compound, space group, functional, result
Sc2MgAg2, P4/mbm, DFT (r2SCAN), resistivity times mean free path along worst axis 16.1 ×10⁻¹⁶ Ω m²
Tl5Mg3Br12, P-62m, r²SCAN+rVV10, resistivity times mean free path along worst axis 129 ×10⁻¹⁶ Ω m²
La2ScAl, P21/m, DFT (r2SCAN), resistivity times mean free path along worst axis 32.6 ×10⁻¹⁶ Ω m²
CuAlTiS4, Imma, DFT (r2SCAN), resistivity times mean free path along worst axis 936 ×10⁻¹⁶ Ω m²
Zr6PtSn2, P-62m, DFT (r2SCAN), resistivity times mean free path along worst axis 36.9 ×10⁻¹⁶ Ω m²
VPd5P, P4/mmm, DFT (r2SCAN), resistivity times mean free path along worst axis 23.5 ×10⁻¹⁶ Ω m²; spin polarisation of current -5 %
LaMg6Ag, R-3m, DFT (r2SCAN), resistivity times mean free path along worst axis 20.8 ×10⁻¹⁶ Ω m²
MnSe2 (manganese diselenide), R-3m, r²SCAN+rVV10, resistivity times mean free path along worst axis 61.8 ×10⁻¹⁶ Ω m²; spin polarisation of current 98 %
Sc3Ni2Al, P4/mmm, DFT (r2SCAN), resistivity times mean free path along worst axis 12.5 ×10⁻¹⁶ Ω m²
La3Ni2Ga3, C2/m, DFT (r2SCAN), resistivity times mean free path along worst axis 32.0 ×10⁻¹⁶ Ω m²
Ba2La3S6, C2/m, r²SCAN+rVV10, resistivity times mean free path along worst axis 52.3 ×10⁻¹⁶ Ω m²
Y4CO2N, I4/mmm, DFT (r2SCAN), resistivity times mean free path along worst axis 24.4 ×10⁻¹⁶ Ω m²
SrIn4, C2/m, DFT (r2SCAN), resistivity times mean free path along worst axis 42.0 ×10⁻¹⁶ Ω m²
MnFeRhAl, P-4m2, DFT (r2SCAN), resistivity times mean free path along worst axis 37.2 ×10⁻¹⁶ Ω m²; spin polarisation of current 34 %
TaNb12Bi3, Pmmm, DFT (r2SCAN), resistivity times mean free path along worst axis 34.5 ×10⁻¹⁶ Ω m²
Sr2MnPt3Ge4, P-4m2, DFT (r2SCAN), resistivity times mean free path along worst axis 62.1 ×10⁻¹⁶ Ω m²; spin polarisation of current 11 %
Sc8ZnC4, C2/m, DFT (r2SCAN), resistivity times mean free path along worst axis 83.0 ×10⁻¹⁶ Ω m²; spin polarisation of current 15 %
Sr2CaMg5, I4/mmm, DFT (r2SCAN), resistivity times mean free path along worst axis 15.3 ×10⁻¹⁶ Ω m²
Cu3Au6Ga2, P-1, DFT (r2SCAN), resistivity times mean free path along worst axis 13.9 ×10⁻¹⁶ Ω m²
LaZrTiIr2, I-4m2, DFT (r2SCAN), resistivity times mean free path along worst axis 21.1 ×10⁻¹⁶ Ω m²
Fe4RuAl5, P4/mmm, DFT (r2SCAN), resistivity times mean free path along worst axis 26.6 ×10⁻¹⁶ Ω m²
Y3InP, Pnma, r²SCAN+rVV10, resistivity times mean free path along worst axis 182 ×10⁻¹⁶ Ω m²; spin polarisation of current 15 %
CrSi (chromium monosilicide), P4/nmm, DFT (r2SCAN), resistivity times mean free path along worst axis 30.1 ×10⁻¹⁶ Ω m²
Zn9Ga2Al, P4/mmm, DFT (r2SCAN), resistivity times mean free path along worst axis 7.55 ×10⁻¹⁶ Ω m²